Simulation summary

Formula  Space group  System  Method  Remark  Result
NbPd3Zn2  P4/mmm  (103) surface, ending in NbPd3Zn2 over NbPd3Zn2  r²SCAN  -  work function 4.66 eV
Ti$_3$SnO$_8$  No. 3  migration of the oxygen vacancy, ion charge: -2, path: the easiest that leads in all three directions  r²SCAN on a learned potential's paths  -  E$_m$ (3D) 1.47 eV
NiF3  R-3  (10-11) surface, ending in F over Ni, from the bulk band edges  HSE  The electron affinity lies outside the usual range, so it may be wrong  EA 8.18 eV
Ge$_{0.722}$Si$_{2.278}$N$_4$  No. 176  random solid solution  r²SCAN  -  ΔH$_f$ -1.01 eV per atom